Calculated properties

## Mn3Ga4 [R-3m]
GGA-PBEsol results
atomic volume: 13.9 A^3/atom

## Ta2V2N3 [Fmmm]
r²SCAN results
atomic volume: 10.8 A^3/atom

## ZrTl2Ga [Fmmm]
r²SCAN results
atomic volume: 21.9 A^3/atom

## Co2NiAl3 [Cmmm]
HSE results
atomic volume: 11.7 A^3/atom

## LaYPt4Ni6 [Immm]
HSE results
atomic volume: 16.3 A^3/atom

## Ti5SiCN3 [Imm2]
PET-MAD-S 1.6 (machine-learned potential) results
atomic volume: 10.9 A^3/atom

## In4AlPSb4 [Imm2]
PET-OMAD-S (machine-learned potential) results
atomic volume: 31.2 A^3/atom

## Ir5Rh4 [Immm]
GGA-PBEsol results
atomic volume: 13.8 A^3/atom

## InMnF3 [Ama2]
r²SCAN results
remark: not the ground state
atomic volume: 18.4 A^3/atom

## LiTlZnSe2 [C2/m]
GGA-PBEsol results
atomic volume: 23.1 A^3/atom

## B2Al3N5 [Imm2]
r²SCAN results
atomic volume: 8.5 A^3/atom

## WRuNi2 [I-4m2]
r²SCAN results
atomic volume: 12.6 A^3/atom

## CsRbAg6S4 [C2/m]
r²SCAN results
atomic volume: 30.2 A^3/atom

## TiNi5 [F-43m]
r²SCAN results
atomic volume: 11.4 A^3/atom

## HfZrTiTeSe5 [Cm]
r²SCAN+D3(BJ) results
atomic volume: 25.3 A^3/atom

## ScNi3PtAu [R3m]
r²SCAN results
atomic volume: 13.9 A^3/atom